DFT results

According to r2SCAN meta-GGA, beta-Zn₂P₂O₇ (C2/m) has a γ_min for Γ-point modes with ω > 50 cm⁻¹ of -1.87, a Grüneisen constant of the highest-wavenumber vibration at the Brillouin zone centre of 0.87, a pressure derivative of the highest zone-centre vibrational frequency of 7.32 cm⁻¹ per GPa, a maximum phonon frequency ω_max at the Gamma point (no NAC) of 1120 cm^-1, a dω/dP of the highest-frequency Raman mode of 4.49 cm⁻¹ per GPa and a bulk modulus from hydrostatic compression of 134 GPa.